First-principles data

## clean (001) surface of germanium with 2×1 periodicity, neutral Se atom on Ge's site, cell cross-section 1.28 nm² parallel to the surface
r2SCAN+rVV10 results
remark: this method missed its lab check; includes a rearrangement of the surface; may include the trapping of the dopant's carrier; the dopant has lost some of that site's bonds
segregation energy from the ninth to the fourth atomic layer (under a dimer row), negative if favourable: -1.28 eV